With DFT (r2SCAN), we obtain for neutral V(Ti) (site 3 of 3) in orthorhombic Ru6SbTi5 (Immm) (24-atom supercell, referenced to the pure elements) a formation enthalpy of 3.87 eV.

Calculations on neutral Zr(Hf) in cubic FeHfMnZr (F-43m) (32-atom supercell, referenced to the pure elements) with DFT (r2SCAN) (remark: doubtful: the cell may not be fully relaxed) yield a formation enthalpy of -0.25 eV.

Calculations on neutral Ga(Sn) (site 2 of 2) in tetragonal GaPt12Sn3 (P4/mmm) (32-atom supercell, referenced to the pure elements) with DFT-PBEsol yield a formation enthalpy of -0.15 eV.

Calculations on neutral V(Ge) in cubic Cu7Ge (Fm-3m) (supercell of 32 atoms, under germanium-rich conditions) with OFR2 (remark: doubtful: it includes the strain energy of another functional's geometry) yield a formation enthalpy of 1.25 eV.